DFT results

r²SCAN+rVV10 predicts that an unsupported 5-cation-layer HfO2 (211) slab cleaved from the antipolar Pbca phase (indexed on a 10.0 × 5.2 × 5.0 Å cell, with 4 × (O replaced by NH) on each face per 89 Å² cell) (remark: not checked against measurements) has an average surface M–N_4c bond length of 2.11 angstrom, an average Bader charge on surface N atoms bonded to 4 cations of -1.68 e, an average M–NH bond length for surface NH coordinated to 3 cations of 2.26 angstrom, an average net charge from Bader analysis of surface NH attached to 3 metal centers of -1.22 e, an average M–NH2 bond length for surface NH2 coordinated to 2 cations of 2.30 angstrom and an average net charge from Bader analysis of surface NH2 attached to 2 metal centers of -0.64 e.